Simulation summary

Formula & Symmetry & Method & Vibrational Helmholtz free energy at 50 K [meV atom⁻¹] & Vibrational Helmholtz free energy at 100 K [meV atom⁻¹] & Vibrational Helmholtz free energy at 200 K [meV atom⁻¹] & Vibrational Helmholtz free energy at 298 K [meV atom⁻¹] & Vibrational Helmholtz free energy at 600 K [meV atom⁻¹] & Vibrational Helmholtz free energy at 1000 K [meV atom⁻¹] \\
\hline
ordered Bi2Te1.5S1.5 & R3m, rhombohedral & r2SCAN+rVV10 & 19 & 12 & -18 & -59 & -228 & -513 \\
Hg3BeSe4 & I-42m, tetragonal & r2SCAN+rVV10 & 26 & 18 & -12 & -51 & -216 & -494 \\
Cd2ZnSe2S & Cmc2_1, orthorhombic & r2SCAN+rVV10 & 27 & 21 & -3 & -37 & -187 & -445 \\
ordered Mg0.75Hg0.25O & Cmmm, orthorhombic & DFT-r2SCAN & 57 & 55 & 46 & 28 & -64 & -244 \\